Calculated properties

Formula	Space group	System	Method	Calculated minimum direct band gap [eV]
LiBiTi2O6	R3	-1.5% biaxial strain in the (0001) plane	PBE	2.866
Al2Sc5N7	R-3m	-	PBE	1.289